Simulation summary

PET-OMat-S (machine-learned potential) predicts that Pb₄Hf₂Ti₂SeO₁₁ (P1, #1) (middle dopant pair) has an interaction energy of the pair (negative for attraction) of -0.974 eV.
PBEsol predicts that Mg₄NiB₁₅ (Cm, #8) (near configuration) (remark: doubtful: the reference from which the result counts may be unsound) has an interaction energy of the pair (negative for attraction) of -0.718 eV.